PBEsol run on PbFe2SnO6 (space group R3), Bi_Pb, substituted fraction x = 1/4 (remark: doubtful: the moment doesn't fit the electron count, so bands are partly filled on this k-mesh) finished: total spin magnetic moment of the cell = 0.509 Bohr magnetons, largest on-site spin moment = 3.676 Bohr magnetons
optB86b-vdW run on CdMg4SeTe4 (space group R-3m), Sb_Mg (next to 6 Te), 25% Sb doping finished: DOS within ~0.4 eV of E_F = 0.197 states/eV per atom
r2SCAN run on HfTiSi4 (space group F222) finished: DOS within ~0.4 eV of E_F = 0.323 states/eV per atom
LDA run on Fe3Ag (space group Pm-3m) (remark: doubtful: it includes the strain energy of another functional's geometry) finished: alloy formation energy referenced to the Fm-3m phases of silver and iron = 426.6 meV atom⁻¹
PBEsol run on zinc-blende AlN finished: cell parameter a = 4.380 Å, mass per unit volume = 3.240 g/cc, mean nearest-neighbour distance = 1.897 Å, average bond length from N to its 4 closest atoms = 1.897 Å [experiment: a = 4.38 Å (zincblende, 298 K); AlN (P63mc): density = 3.3 g/cm³ (ceramic, 99% purity)]
PBEsol run on GeSb2Te4, Sn substituting for Sb (site 1 of 2) in a sheet, 1 in 8 (remark: doubtful) finished: WF = 4.76 eV
rev-vdW-DF2 run on ordered SnS1.5Te0.5 (space group P3m1), Sn_S[0] (site 2 of 3), 24-atom cell, μ_i = μ_i(pure element) (remark: doubtful: it includes the strain energy of another functional's geometry) finished: defect formation energy = 1.04 eV
PET-OMAD-S (machine-learned potential) run on Ta2CuAl (space group Pmmm) (remark: without LO-TO splitting) finished: highest-frequency Γ mode without LO–TO splitting = 341 cm⁻¹